First-principles data

BiSc3Se2Te4 (space group Pm) / SevenNet-0 (machine-learned potential) / bulk modulus B: 9 GPa
Cs2TiCl6 (space group Fm-3m), O substituting for Cl, 1 in 24 / GGA-PBEsol / lattice parameter a: 10.14 angstrom / avg. dopant–NN distance: 1.651 angstrom / volume change per atom: -1.022 %
CdZnAl4O8 (space group F-43m), In substituting for Cd, 1 in 4 / GGA-PBE (remark: doubtful) / net spin magnetic moment per cell: 0.405 μB / maximum site-projected spin moment: 0.046 μB
InGaSeTe (space group Cm) / r2SCAN+D3(BJ)-ATM+SOC (remark: doubtful: it includes the strain energy of another functional's geometry) / enthalpy of formation: -0.50 eV/atom
TaW2ZrSeS7 (space group Pm) / r2SCAN+rVV10 (remark: doubtful: it includes the strain energy of another functional's geometry) / excess enthalpy over a mechanical mixture of Pmm2 TaW2ZrS8 and Pmm2 TaW2ZrSe8: 6.868 meV atom⁻¹
(001)-oriented C49 zirconium disilicide surface, 7.3-Å-thick slab / GGA-PBEsol / mean NN distance: 2.512 angstrom / extent of the slab's atomic coordinates along the surface normal: 5.701 angstrom / smallest interatomic separation: 2.382 angstrom
(10-10)-oriented Ti2CN surface (space group R-3m), 3.5-Å-thick slab / r²SCAN (remark: doubtful: it includes the strain energy of another functional's geometry) / surface formation energy: 2.91 J/m²
TaMoN2 (space group P3m1) / GGA-PBE / lattice parameter a: 2.901 angstrom / lattice parameter c: 11.56 angstrom
Ru2Co3AgAl6 (space group P-3m1), Cd substituting for Al (next to 3 Ag, 6 Al, 4 Co and 1 Ru), 5.56% Cd / WC / average DOS within approximately ±0.4 eV of the Fermi level: 0.554 states/eV per atom / spin polarization around the Fermi energy: -1.23 % / net spin magnetic moment per cell: 0.761 μB / maximum site-projected spin moment: 0.136 μB
alpha-PbF2 (space group Pnma), (001) surface, 7.6 Å film / r²SCAN / ionization potential (IP): 6.70 eV
(11-20)-oriented In2AsP surface (space group P3m1), 8.4-Å-thick slab / DFT-LDA / surface formation energy: 0.62 J/m²
(001)-oriented rock-salt niobium carbide surface (space group Fm-3m), 17.7-Å-thick slab / DFT-LDA / average DOS within approximately ±0.2 eV of the Fermi level: 0.378 states/eV per atom
Si2GeSn (space group P3m1) / GGA-PBE (remark: doubtful) / average DOS within approximately ±0.4 eV of the Fermi level: 0.087 states/eV per atom
(11-20)-oriented Al3NP2 surface (space group P3m1), 5.4-Å-thick slab / MACE-MPA-0+D3(BJ) (machine-learned potential) / surface formation energy: 0.96 J/m²
h-ZrRuP (space group P-62m), (10-10) surface, 16.7 Å film / GGA-PBEsol / average DOS within approximately ±0.2 eV of the Fermi level: 0.666 states/eV per atom
beta-InSe (space group P63/mmc), neutral O interstitial, under -4.5% of biaxial strain in the (0001) plane, 32-atom cell, In-rich / r2SCAN+D4 (remark: doubtful: it includes the strain energy of another functional's geometry) / defect formation energy: 0.00 eV
(11-20)-oriented Ga3P2As surface (space group P3m1), 5.8-Å-thick slab / MS2 / ionization potential (IP): 5.45 eV
(0001)-oriented α-cobalt surface (space group P6_3/mmc), 11.9-Å-thick slab / DFT-LDA / average DOS within approximately ±0.2 eV of the Fermi level: 0.932 states/eV per atom / spin polarization around the Fermi energy: -62.65 % / maximum site-projected spin moment: 1.646 μB
AuCu2Sn (space group Ama2) / GGA-PBE / average DOS within approximately ±0.2 eV of the Fermi level: 0.263 states/eV per atom
(010)-oriented In3Ga2P3As2 surface (space group Cm), 8.3-Å-thick slab / GGA-PBE / mean NN distance: 2.453 angstrom / extent of the slab's atomic coordinates along the surface normal: 7.018 angstrom / smallest interatomic separation: 2.354 angstrom
trigonal tellurium, (0001) biaxial strain, ε_∥ = +1.6% / rev-vdW-DF2 / lattice parameter a: 4.464 angstrom / lattice parameter c: 5.934 angstrom [experimental value: unstrained Te (hexagonal, P3121): a = 4.45, c = 5.9 Å]
SnSi5GeC5 (space group Pm) / GGA-PBEsol / average DOS within approximately ±0.4 eV of the Fermi level: 0.079 states/eV per atom
(11-20)-oriented Al2NP surface (space group P3m1), 5.2-Å-thick slab / GGA-PBEsol / computed band gap: 1.35 eV
Y2ScInN4 (space group I-4m2), Mg dopant on an In site (Mg_In), substitution level 1/4 / GGA-PBEsol / lattice parameter a: 4.724 angstrom / lattice parameter c: 9.373 angstrom / mean distance between the dopant and its 6 nearest neighbours: 2.342 angstrom / volume change per atom: -0.714 %